DFT results

| compound | space group | theory | highest phonon frequency [cm-1] | highest longitudinal phonon frequency at gamma [cm-1] | mean phonon frequency [cm-1] | Debye temperature of the mean phonon frequency [K] | widest phonon gap [cm-1] | zero point energy [meV/atom] |
|---|---|---|---|---|---|---|---|---|
| LaMg<sub>2</sub>NbN<sub>4</sub> | Pmn2<sub>1</sub> | DFT (r2SCAN) | 823 | 823 | 368 | 707 | 38 | 68.5 |
| BaGaAlTe<sub>4</sub> | P4/nbm | r2SCAN+rVV10 | 354 | 354 | 129 | 248 | 69 | 24.0 |